Calculated properties

When Ti7AlN2 (Fm-3m) is calculated with DFT (r2SCAN), the E_form is -0.95 eV per atom. When Ca2LaFeO6 (Fm-3m) is calculated with DFT (PBEsol) (remark: not the ground state), the E_form is -2.29 eV per atom. When AgAlSiO4 (I-4) is calculated with SCAN, the E_form is -2.58 eV per atom. We ran PET-OMat-S (machine-learned potential) on Ag2B2Te3Se (C2) and found that its E_form is 0.12 eV per atom. We ran RPA@r²SCAN on TiIrZn2 (F-43m) and found that its E_form is -0.41 eV per atom. When Pr2Mn4Si3Ge (Amm2) is calculated with MACE-MPA-0 (machine-learned potential), the E_form is -0.56 eV per atom. When Be2CdSSe2 (Cmc2_1) is calculated with DFT (r2SCAN), the E_form is -0.92 eV per atom. We ran DFT (PBEsol) on AlAsO4 (P3121) and found that its E_form is -2.02 eV per atom. Measurements on it find a formation enthalpy of -1431.1 kJ/mol (298.15 K). When Hf2ZrN (Cmmm) is calculated with DFT (r2SCAN), the E_form is -1.05 eV per atom. We ran MS2 on ZnTiGa2 (P4/mmm) and found that its E_form is -0.45 eV per atom. When TaAu6Al (P4/mmm) is calculated with hybrid DFT (HSE06), the E_form is -0.02 eV per atom. We ran SevenNet-l3i5 (machine-learned potential) on anti-ThCr2Si2-type Er2BiO2 and found that its E_form is -2.71 eV per atom. When ordered Sr0.5Ca0.5Cl2 (Cmmm) is calculated with PET-MAD-S 1.6 (machine-learned potential), the E_form is -2.78 eV per atom. When Al2B (R-3m) is calculated with DFT (PBEsol), the E_form is 0.00 eV per atom. We ran hybrid DFT (HSE06) on ordered Mo0.5W1.5N (Pmm2) and found that its E_form is -0.16 eV per atom. When ZnAl2SnN4 (I-4) is calculated with AM05 (remark: doubtful: it includes the strain energy of another functional's geometry), the E_form is -0.65 eV per atom.